DFT results

HLE17 run on CsGaTe2 [Ama2], [100], [001] shear strain component = +2.25% (remark: doubtful) finished: mh* (harmonic average over directions) = 1.323 m_e
rVV10 run on xenon(IV) fluoride (XeF4) [I4/m], [001], [110] shear strain component = +3% finished: computed minimum vertical band gap = 2.986 eV
PBEsol run on Cd2Hg2SSe2Te [Amm2] finished: formation energy per atom = -0.35 eV atom⁻¹
mBEEF run on TaNb6Co6 [R-3m] finished: density of states N(E) averaged over approximately EF ± 0.4 eV = 0.975 states/eV per atom
r2SCAN run on Cr3Ir7 [C2/m] finished: density of states N(E) averaged over approximately EF ± 0.2 eV = 0.693 states/eV per atom, spin polarization around the Fermi energy = 41.20 %, largest atomic spin magnetic moment = 2.610 Bohr magnetons
HSE06 run on SrSnZr2O6 [R3], 8 GPa finished: effective mass of electrons = 0.69 m_e
r2SCAN run on ordered Hf0.5Zr0.5Zn6In [I4/mmm], using the HfZrPd12In2 cell parameters finished: density of states N(E) averaged over approximately EF ± 0.4 eV = 0.416 states/eV per atom
SOGGA run on Y5NiSe4 [I4/m] (remark: doubtful: it includes the strain energy of another functional's geometry) finished: formation energy per atom = -1.51 eV atom⁻¹
LDA run on Ti3NbCo2 [P4/mmm] finished: V/N = 13.6 Å³/atom
rev-vdW-DF2 run on CB4Cl6O [R3m], +1.5% shear strain between [0001] and [11-20] (remark: doubtful: the result may have an error that comes from the set-up or the analysis) finished: mh* (harmonic average over directions) = 5.242 m_e
PBEsol run on Cu4BeZnGe2Se6Te2 [Pm], biaxially strained by +1.6% in the (001) plane, cell otherwise fixed finished: ΔE vs. the undeformed cell = 4.994 meV atom⁻¹, average in-plane normal stress (+ tensile, − compressive) = 2.312 GPa
PBEsol+DMFT run on ZrNb2AlC2 [P63/mmc] finished: largest long-lived d-shell local moment in the paramagnetic state = 0.030 Bohr magnetons, largest equal-time local magnetic moment of any d shell = 1.685 Bohr magnetons, quasi-particle mass in units of the bare band mass = 1.060
r2SCAN run on L12 Pt3Ge [Pm-3m] finished: bulk modulus K = 229 GPa
PET-OMat-S (machine-learned potential) run on CeFeGa2 [Cmcm] finished: V/N = 18.5 Å³/atom
HSE06 run on Li2Ba2AsBi [P-6m2], on the lattice of Li2Ba2SbBi finished: effective mass of electrons = 0.15 m_e
MACE-MPA-0 (machine-learned potential) run on LuSc5Se4O4 [P-1] finished: V/N = 17.1 Å³/atom
r2SCAN run on Ta5V2 [I4/mmm] finished: theoretical density = 14.20 g cm⁻³, mean NN distance = 2.768 angstrom, a-axis lattice constant = 3.230 angstrom, lattice parameter c = 22.57 angstrom, average distance from the V site to its 8 nearest neighbors = 2.706 angstrom
r2SCAN run on MoFe2Ni5 [I4/mmm] (remark: doubtful) finished: S-wave velocity of the polycrystalline material = 3.100 km s⁻¹, θD from the mean sound velocity = 458.5 K
PET-OMAD-S (machine-learned potential) run on NiRu7 [P-6m2], -1% isotropic strain within the (10-10) plane finished: ΔE vs. the undeformed cell = 5.102 meV atom⁻¹, average in-plane normal stress (+ tensile, − compressive) = -6.375 GPa
HSE06 run on Hg3Zn4Te7 [Cm] finished: computed minimum vertical band gap = 1.077 eV, GH = 20.26 GPa, VRH-averaged elastic modulus E = 52.73 GPa, Hill-averaged Poisson ratio = 0.301, longitudinal sound speed in the polycrystalline material = 3.286 km s⁻¹, S-wave velocity of the polycrystalline material = 1.752 km s⁻¹
r2SCAN-L run on Fe5Si7 [I4mm], biaxially strained by -3% in the (001) plane, cell otherwise fixed finished: magnetization M = 0.18 Bohr magnetons per atom
SevenNet-l3i5 (machine-learned potential) run on MgSc2HfO6 [R-3] finished: lowest optical phonon frequency at Γ (imaginary shown as negative) = 125.2 cm^-1
PBEsol run on Mg2PdGaO6 [R3] finished: density of states N(E) averaged over approximately EF ± 0.2 eV = 0.584 states/eV per atom
CAM-B3LYP run on C6H4ClNO [P21] finished: computed minimum vertical band gap = 5.570 eV
r2SCAN run on Ni5GeSi [P4/mmm], -1% biaxial strain in the (110) plane finished: density of states N(E) averaged over approximately EF ± 0.2 eV = 0.244 states/eV per atom, ΔE vs. the undeformed cell = 2.486 meV atom⁻¹, average in-plane normal stress (+ tensile, − compressive) = -3.411 GPa
mBEEF run on ZrMnGe [P-62m], on the lattice of TaMnGe finished: magnetization M = 0.82 Bohr magnetons per atom
r2SCAN+D3(BJ) run on Sn2S3Se [Fmm2], at 12 GPa finished: V/N = 19.1 Å³/atom
SCAN+rVV10 run on Mg2Hg2S3Se [R3m] finished: mh* (harmonic average over directions) = 0.254 m_e, median photon energy of the optical transitions = 5.081 eV
RPA@r2SCAN run on LaFCl2 [R3m] finished: formation energy per atom = -3.22 eV atom⁻¹
rigid-ion Morse (force field) run on Mg2TiO4 [Imma], at 4 GPa finished: V/N = 10.7 Å³/atom
r2SCAN run on Co2Ag2Cu [I4mm] (remark: doubtful: it relaxed to a cell whose proportions differ from the given one's by over 8%) finished: magnetization M = 0.75 Bohr magnetons per atom
rVV10 run on TiSn2NbSe8 [P3m1] finished: computed band-gap energy = 0.00 eV